| Formula | System | Method | E_vac − E_CBM [eV] |
|---|---|---|---|
| PtTe2 | 2D sheet, double layer, interlayer rotation 180°, Te–Te eclipsed across the interface | DFT (r2SCAN) | 4.3 |